Simulation summary

Co3Cs4O8 [P-4, No. 81] by r²SCAN+U -> heat of formation -1.18 eV atom⁻¹
HO4V2 [P21/m, No. 11] by r²SCAN+U -> maximum magnetic moment on an individual atom 1.44 μ_B, μ_0M_s 0.55 T, energy by which FM order is favored over the best competing order 6 meV per magnetic atom
LiMn2Na3O6 [C2/m, No. 12] by r²SCAN+U -> cell volume per atom 9.7 Å^3/atom
RbAgCl2 [Pa-3] by DFT (r2SCAN) -> shear modulus of elasticity 3 GPa, Young's modulus E 9 GPa